First-principles data

PET-OMat-S (machine-learned potential) predicts that tetragonal Co₂CaP₂ [I4/mmm] has a volume of 14.2 Å³ per atom.
r²SCAN gives tetragonal ZnCu₂I₄ [I4̄2m] (+2% axial strain in the [100] direction) (remark: without LO-TO splitting) a highest zone-center phonon frequency of 172 cm⁻¹.
r²SCAN predicts that tetragonal ZnPdLaGe₂ [I4̄m2] (-2% (110) biaxial strain) has a lowest optical phonon at the zone centre (negative if imaginary) of 27.36 cm⁻¹.
r²SCAN gives orthorhombic InZn₂LaGe [Imm2] a density of states within about 0.2 eV of the Fermi level of 0.369 states/eV per atom, a Drude plasma energy (mean over directions) of 3.252 eV and a resistivity times mean free path, ρλ (mean over directions) of 28.91 10⁻¹⁶ Ω m².
PET-OMat-S (machine-learned potential) gives cubic Be₄Se₃O [P4̄3m] (-1% axial strain in the [110] direction) an energy relative to the unstrained cell of 0.783 meV/atom and a uniaxial stress, positive in tension of -1.718 GPa.
SevenNet-l3i5 (machine-learned potential) predicts that monoclinic CdZnHgMgTe₄ [Cm] (-2% (010) biaxial strain) has a lowest optical phonon at the zone centre (negative if imaginary) of 20.68 cm⁻¹.
GGA-PBEsol gives orthorhombic Co₃MnLa₂Ge₄ [C222] (remark: doubtful) a bulk modulus of 113 GPa.
EV93 gives trigonal Ni₂Pt₇ [P3̄1m] (+1.6% (112̄0) biaxial strain) a calculated band gap of 0.00 eV.